{"compound": "hydroxylated wurtzite ZnO(0001) with a bridging OH density of 5.6 × 10¹⁴ cm⁻²", "system": "surface Zn atom (bonded to 3 O, and to O of the adsorbate; 1.3 Å below the adsorbate-free surface's top heavy atom; one of 2 alike) beside the adsorbed product of the step OH* + H2O2 → OOH* + H2O, surface concentration Γ = 0.92 nm⁻²", "method": "r2SCAN ΔSCF on r2SCAN+rVV10 geometries", "remark": "the slab has an unscreened polarization field; the slab's own field lowers the top's lines by roughly 0.2 eV against the substrate's; the product may have lower forms", "Zn 2p3/2 relative binding energy (substrate line set to zero) [eV]": 0.09, "initial-state part of BE(Zn 2p3/2) − BE(substrate Zn 2p3/2) [eV]": -0.04}
{"compound": "bare zinc-blende ZnS(110)", "system": "surface Zn atom (bonded to 3 S, and to N of the adsorbate; 0.2 Å below the adsorbate-free surface's top heavy atom) beside intact adsorbed pyridine, coverage 0.82 per nm²", "method": "HSE06 ΔSCF on r2SCAN+rVV10 geometries", "remark": "its lab check passed, but had no case like this", "Zn 2p3/2 relative binding energy (substrate line set to zero) [eV]": -0.28}